Simulation summary

Formula	System	Functional	Remark	C_Q(⁷¹Ga) [MHz]	EFG asymmetry parameter η
a-GaZnO (Ga:Zn = 5:1)	Ga atom (bonded to 5 O at 1.85 to 2.07 Å) (the higher in coupling of 2 such), quenched, defect-free, sample ID 6	r²SCAN	such values missed their lab check; a learned potential made the glass; the sign means little, as η is near 1	7.6	0.90